First-principles data

wurtzite GaN co-doped with Ca (16.7% of cation sites) and Si (16.7% of cation sites), (0001) film, +2% biaxial strain, one Ga₃₂Ca₈Si₈N₄₈ SQS, lowest-barrier unconstrained switching path found, 48 f.u.
functional: r2SCAN+rVV10
remark: not checked against measurements
ΔE_sw (switching barrier): 78.8 meV per formula unit

Nb-substituted 2H-MoTe₂ (P63/mmc, 4.17% of Mo replaced, N_Nb = 5.4×10²⁰ cm⁻³), neutral dopants periodically arranged in the layered bulk, cell fixed to the undoped r2SCAN+rVV10 one, spin-orbit interaction omitted
functional: LAK on r2SCAN+rVV10 geometries
remark: the same calculation in HSE06 missed its lab check; the sampled k-points may miss some valleys
optical effective mass of the undoped host with the same number of holes in a jellium background: 1.18 m₀
unscreened plasma energy of the pristine host with as many holes and a uniform compensating background charge: 0.794 eV

the reaction CH3CH2CH2* → CH3CHCH2* + H* on Hf/N-terminated HfN(100)
functional: RPBE//rev-vdW-DF2
remark: not checked against measurements
reaction energy for separately adsorbed reactants and products: 0.37 eV

hydroxylated anatase TiO2(001), with 4.7 terminal OH per nm², F atom (bonded to Ti of the surface; one of 2 alike) of reacted F2 (split into 2 × F (on Ti)), coverage 0.78 per nm²
functional: HSE06 ΔSCF on r2SCAN+rVV10 geometries
remark: not checked against measurements; the real surface's full reconstruction is left out; other products may be lower
F 1s binding energy shift relative to F bonded to F in gas-phase F₂: -7.07 eV

O interstitial (O_i) near the interface, o-Hf₀.₅Zr₀.₅O₂(100) on a-SiO₂, 0.4 Å into the orthorhombic Hf0.5Zr0.5O2 from interface 1, bonded to 1 Hf + 2 O at charge +2, bonded to 1 Hf + 1 Si + 1 Zr at charge -2
functional: TASK
remark: one site in one model; the defect moves or rebonds away from this site; its depth differs with its charge; the same calculation in HSE06 missed its lab check
effective correlation energy U_eff at charge state +1: 0.67 eV
effective correlation energy U_eff at charge state 0: 0.89 eV

initially bare 4H-SiC(11-20), after adsorbing 7.5 F per nm², 1.07 nm² cell
functional: r2SCAN+rVV10
remark: from a provisional projection
ICOHP_avg,before of retained Si–C back bonds for surface Si that ends up bonded to 1 added F: -8.54 eV
post-modification mean ICOHP of surviving back bonds to C at surface Si bonded to 1 added F: -7.68 eV

amorphous Si-O-C network in which 9% of the atoms are C and none are H (model stoichiometry Si₄₂C₁₀O₆₄), reaction Si-C + H2S → Si-SH + H-C of one molecule with one Si-C bond, cleavage of one 1.94 Å bond chosen for a low-lying transition state, between an attacked Si bonded to 3 O and 1 C and a leaving C bonded to 4 Si at 106°, 110° and 114° to the cleaved bond
functional: r2SCAN+rVV10
remark: not checked against measurements; the glass is a bond-switching model
relative energy ΔE of the reactant complex (free gas + empty glass = 0): -0.51 eV

hydroxylated wurtzite ZnO(10-10), with 3.0 terminal OH, 3.0 bridging OH and 3.0 H2O per nm², reaction O-H* + Si2Cl6 → O-Si(SiCl3)Cl2* + HCl (first ligand exchange; SiCl3 = trichlorosilyl), 1.34 nm² cell
functional: rev-vdW-DF2//r2SCAN+rVV10
remark: r2SCAN+rVV10 missed its lab check on barriers; a barrierless path may exist; a lower path may exist; a more strongly bound state lies off this path
E_a from the adsorbed state: 0.40 eV